| Compound | System | Functional | E_vac − E_VBM [eV] |
|---|---|---|---|
| SiO2 | thin film exposing the (110) face, around 9 Å in thickness | PBEsol | 7.76 |